* Ga₄IrRuSc₂ (Amm2): r2SCAN width of hyperbolic range 0.00 eV, mean interband ε2 from 800 to 2500 nm 37
* In2Ga3 (Fdd2): r2SCAN width of hyperbolic range 0.00 eV, mean interband ε2 from 800 to 2500 nm 109